Simulation summary

BEEF-vdW gives CdSn5S6 (cadmium tin sulfide) (C2/m, #12) (remark: doubtful) a directional harmonic mean hole mass ⟨1/m_h*⟩⁻¹ of 0.277 m₀. r2SCAN gives Ca2Pb2TeS3 (I4/mmm) a directional harmonic mean hole mass ⟨1/m_h*⟩⁻¹ of 0.172 m₀, a VRH shear modulus G of 25.34 GPa, a Young's modulus E in the Hill approximation of 65.46 GPa, a mixing energy relative to CaPbTe2 and CaPbS2 in the P4/mmm structure of 67.97 meV/atom, a ν_VRH of 0.292 and a longitudinal wave velocity of the polycrystalline aggregate of 3.982 km s⁻¹. r2SCAN predicts that MgCdZn4O6 (magnesium cadmium zinc oxide) (Cmmm, #65) has a directional harmonic mean hole mass ⟨1/m_h*⟩⁻¹ of 0.695 m₀ and a mixing energy relative to MgZn2O3 and CdZn2O3 in the I4/mmm structure of 22.69 meV/atom. HSE06+D3(BJ) gives In4TeSe2S (Pm) a directional harmonic mean hole mass ⟨1/m_h*⟩⁻¹ of 0.275 m₀. PBEsol predicts that Cs3NaAu2As2 (cesium sodium gold arsenide) (Pm, #6) has a directional harmonic mean hole mass ⟨1/m_h*⟩⁻¹ of 1.040 m₀. r2SCAN predicts that SbAsN2O2 (P1, #1) (remark: doubtful) has a directional harmonic mean hole mass ⟨1/m_h*⟩⁻¹ of 2.140 m₀. LDA predicts that CsKSSe (P3m1) has a directional harmonic mean hole mass ⟨1/m_h*⟩⁻¹ of 2.383 m₀. MS0 gives In3Al2P5 (C2) a directional harmonic mean hole mass ⟨1/m_h*⟩⁻¹ of 0.290 m₀. PBEsol+U gives TaVP2O10 (P4mm, #99) a directional harmonic mean hole mass ⟨1/m_h*⟩⁻¹ of 1.787 m₀. OFR2 predicts that HfGeO4 (hafnium germanate) (I4_1/amd, #141) has a directional harmonic mean hole mass ⟨1/m_h*⟩⁻¹ of 2.363 m₀. PBEsol+D3(BJ) gives BaBi2O4 (R-3m) a directional harmonic mean hole mass ⟨1/m_h*⟩⁻¹ of 1.314 m₀. r2SCAN gives ZrSnO4 (I41md) a directional harmonic mean hole mass ⟨1/m_h*⟩⁻¹ of 1.771 m₀ and a mixing energy relative to SnO2 and ZrO2 in the P42/mnm structure of 34.59 meV/atom. PBEsol gives LiCrSe2 (lithium chromium selenide) (R-3m, #166) (remark: doubtful) a directional harmonic mean hole mass ⟨1/m_h*⟩⁻¹ of 1.605 m₀. PBEsol gives Li3TaNb2Co3Al3 (Imm2, #44) (remark: doubtful) a directional harmonic mean hole mass ⟨1/m_h*⟩⁻¹ of 0.386 m₀. r2SCAN+D3(BJ) gives a sheet of Sb2STe2 (Pm) (2 layers) (remark: doubtful) a directional harmonic mean hole mass ⟨1/m_h*⟩⁻¹ of 1.160 m₀. PBEsol gives Ca3PClIBr (Pmmm) a directional harmonic mean hole mass ⟨1/m_h*⟩⁻¹ of 0.343 m₀, a VRH shear modulus G of 24.53 GPa, a Young's modulus E in the Hill approximation of 60.73 GPa, a maximum zone-centre phonon frequency ω_max of the modelled cell of 265.3 cm⁻¹, a ν_VRH of 0.238 and a longitudinal wave velocity of the polycrystalline aggregate of 4.687 km s⁻¹.